When the (10-1) facet of copper magnesium oxide CuMgO2 [C2/m] is calculated with r2SCAN meta-GGA, the r2SCAN E_ads(NH3, molecular) is -0.59 eV. When the (011) surface of Li4Pr3Sn4 [Immm] is calculated with r2SCAN meta-GGA, the r2SCAN E_ads(NH3, molecular) is -0.93 eV. We ran r2SCAN meta-GGA on the (102) facet of lanthanum indium oxide LaInO [P4/nmm] and found that its r2SCAN E_ads(NH3, molecular) is -0.84 eV. We ran r2SCAN meta-GGA on the (110) intermetallic Cu2ZrIn surface [Fm-3m] and found that its r2SCAN E_ads(NH3, molecular) is -1.34 eV. We ran r2SCAN meta-GGA on the (103) facet of scandium titanium nitride ScTi2N2 [Immm] and found that its r2SCAN E_ads(NH3, molecular) is -0.81 eV. When the (131) facet of zirconium niobium carbide ZrNb5C5 [Cm] is calculated with r2SCAN meta-GGA, the r2SCAN E_ads(NH3, molecular) is -1.00 eV. When the (101) intermetallic BaCaBi3 surface [Pnna] is calculated with r2SCAN meta-GGA, the r2SCAN E_ads(NH3, molecular) is -0.89 eV. When the (0001) facet of niobium vanadium sulfide Nb3VS6 [P6322] is calculated with r2SCAN meta-GGA, the r2SCAN E_ads(NH3, molecular) is -1.53 eV. We ran r2SCAN meta-GGA on the (01-18) Y4GeS3 surface [R-3m] and found that its r2SCAN E_ads(NH3, molecular) is -0.97 eV. When the (100) facet of scandium sulfide Sc3S4 [I4/mmm] is calculated with r2SCAN meta-GGA, the r2SCAN E_ads(NH3, molecular) is -1.05 eV. When the (012) facet of indium aluminum bismuth arsenide InAlBiAs [I212121] is calculated with r2SCAN meta-GGA, the r2SCAN E_ads(NH3, molecular) is -1.47 eV. When the (101) surface of BaSrAs3 [Pnna] is calculated with r2SCAN meta-GGA, the r2SCAN E_ads(NH3, molecular) is -0.75 eV. When the (10-14) facet of hafnium tantalum carbide HfTaC2 [R-3m] is calculated with r2SCAN meta-GGA, the r2SCAN E_ads(NH3, molecular) is -0.92 eV. When the (0001) intermetallic Ba2CuZn surface [P63/mmc] is calculated with r2SCAN meta-GGA, the r2SCAN E_ads(NH3, molecular) is -0.49 eV. When the (010) Sc4Sb3Se surface [Cmmm] is calculated with r2SCAN meta-GGA, the r2SCAN E_ads(NH3, molecular) is -1.08 eV. We ran r2SCAN meta-GGA on the (102) intermetallic MnCuAl2 surface [P4/mmm] and found that its r2SCAN E_ads(NH3, molecular) is -0.64 eV. When the (001) intermetallic Sr6Cd5 surface [I4/mmm] is calculated with r2SCAN meta-GGA, the r2SCAN E_ads(NH3, molecular) is -0.62 eV. When the (10-14) Sc2SiS surface [R-3m] is calculated with r2SCAN meta-GGA, the r2SCAN E_ads(NH3, molecular) is -0.97 eV. We ran r2SCAN meta-GGA on the (001) surface of Hf2Bi [C2/m] and found that its r2SCAN E_ads(NH3, molecular) is -1.11 eV. When the (110) intermetallic Mg17CdAl11 surface [Cm] is calculated with r2SCAN meta-GGA, the r2SCAN E_ads(NH3, molecular) is -0.91 eV. When the (001) stannite-type Cu2HgSnTe4 surface is calculated with r2SCAN meta-GGA, the r2SCAN E_ads(NH3, molecular) is -0.57 eV. We ran r2SCAN meta-GGA on the (001) NbGeSb surface [P4/nmm] and found that its r2SCAN E_ads(NH3, molecular) is -0.22 eV. When the (112) intermetallic EuZn2Sn2 surface [P4/nmm] is calculated with r2SCAN meta-GGA, the r2SCAN E_ads(NH3, molecular) is -0.92 eV. When the (001) surface of Hf2GeAs3 [P-4m2] is calculated with r2SCAN meta-GGA, the r2SCAN E_ads(NH3, molecular) is -0.76 eV.